At the vdW-DF2 level, cubic Li2PdGa [F-43m, No. 216] shows a total DOS at the Fermi energy of 0.396 states/eV per atom and an average band velocity magnitude at E_F of 7.914 10⁵ m/s.
According to DFT-PBE, tetragonal ZnCdO2 [P4/mmm, No. 123] has a total DOS at the Fermi energy of 0.044 states/eV per atom.
According to PBE+D3(BJ), orthorhombic CuZnAlP2 [Pmmm, No. 47] has a total DOS at the Fermi energy of 0.396 states/eV per atom.
According to RPBE, simple cubic Sn (P = 0.5 GPa) has a total DOS at the Fermi energy of 0.604 states/eV per atom, a Hill shear modulus of 12.39 GPa, a Hill-averaged Young's modulus of 34.15 GPa, a single-crystal elastic constant C11 of 108.1 GPa, a single-crystal elastic constant C12 of 15.73 GPa and a single-crystal elastic constant C44 of 2.87 GPa. Measurements on Sn (I41/amd) at ambient pressure find a shear modulus of 20.8 GPa (polycrystal, rolled). Measurements on Sn (β, I41/amd) at ambient pressure find a Young's modulus of 54 GPa.